DFT results

In3ScO6 [R3] by PBE -> crystal density 6.245 g/cc, average nearest-neighbor distance ⟨d_NN⟩ 2.124 Å, cell length a 5.517 Å, cell length c 14.69 Å, average distance from the Sc site to its 6 nearest neighbors 2.147 Å
Na2H2SbCl [Pm], P = 2 GPa by PBE -> crystal density 2.911 g/cc, average nearest-neighbor distance ⟨d_NN⟩ 2.148 Å, smallest first-neighbour distance of sodium 2.337 Å, longest Na bond length in the first coordination shell 3.250 Å, volumetric strain -16.33 %